| Formula | Case | Functional | Remark | 7th highest guest harmonic frequency in the frozen-host approximation [cm-1] | 8th highest guest harmonic frequency in the frozen-host approximation [cm-1] |
|---|---|---|---|---|---|
| amorphous SiO2 of ordinary density, built by bond switching | one CO2 molecule, at one cell's bottleneck, in a ring of 7 Si and 7 O atoms, centred 2.42 Å from the nearest atom of the undisturbed glass, closest contact C to O 2.55 Å, at the transition state | r2SCAN+rVV10 | the glass is a bond-switching model | 180 | 170 |